Simulation summary

At the HSE06 + spin-orbit coupling level, the junction between In0.3125Al0.6875As0.4375Sb0.5625 and AlSb0.25As0.75, (001) orientation, at the in-plane lattice constant of InP shows an E_v(In0.3125Al0.6875As0.4375Sb0.5625) - E_v(AlSb0.25As0.75) of 0.483 eV and a computed bandgap of AlSb0.25As0.75 of 1.50 eV.
At the a dielectric-dependent hybrid + spin-orbit coupling level, the junction between Pb0.5Ba0.5SnO3 and BaTi0.75Sn0.25O3, (001) orientation, at the in-plane lattice constant of PbSnO3 shows an E_v(Pb0.5Ba0.5SnO3) - E_v(BaTi0.75Sn0.25O3) of 0.0849 eV, a computed bandgap of Pb0.5Ba0.5SnO3 of 3.06 eV and a computed bandgap of BaTi0.75Sn0.25O3 of 3.43 eV.